First-principles data

compound; system; functional; remark; result
reaction Rh(cod)(Cp)* → Rh(cyclo[CH2CH2CHCHCH2CHCHCH])(Cp)* + H* on Rh(211) precovered with 1.1 (Cp) per nm²; 1.78 nm² cell, cod: 1,5-cyclooctadiene; harmonic transition-state theory on rev-vdW-DF2; "this method missed its lab check on clean surfaces' barriers; an adsorbate's ring lies on the surface, and has nearly left its metal; may be too fast, as any rise to the separated fragments isn't counted"; "log10 kf(200 °C) in s⁻¹ 7.3; log10 kf(300 °C) in s⁻¹ 8.4; log10 kf(400 °C) in s⁻¹ 9.1"
elementary step CHCHCHCHCCH* + O* → CHCHCCHCCH* + OH* on Ir(100); -; harmonic transition-state theory on rev-vdW-DF2; this method missed its lab check on barriers; "200 °C forward rate constant per site at unit coverages, log10(k/s⁻¹) 0.8; 300 °C forward rate constant per site at unit coverages, log10(k/s⁻¹) 2.9; 400 °C forward rate constant per site at unit coverages, log10(k/s⁻¹) 4.4; lg(k_rev/s⁻¹) at 300 °C, site-normalised, unit coverages 1.3"
the reaction Ru(EtCp)(dmpd)* → Ru(cyclo[C(CH2CH3)CCHCHCH])(dmpd)* + H* on Ru(10-15); dmpd: 2,4-dimethylpentadienyl; harmonic transition-state theory on optB88-vdW//rev-vdW-DF2; "the same calculation in rev-vdW-DF2 missed its lab check on barriers; the barrier may be far too high, as the path may not begin at the reactant's lowest pose; no saddle, as the path falls straight to the products"; "log10 kf(200 °C) in s⁻¹ 9.1; log10 kf(300 °C) in s⁻¹ 9.7; log10 kf(400 °C) in s⁻¹ 10.1"